In$_{2}$AsN in P4/mmm
functional: SevenNet-0 (machine-learned potential)
remark: doubtful: the cell and its end members may not have kept one structure
E$_{mix}$ (ref. InN and InAs, both Fm$\bar{3}$m): 506.2 meV/atom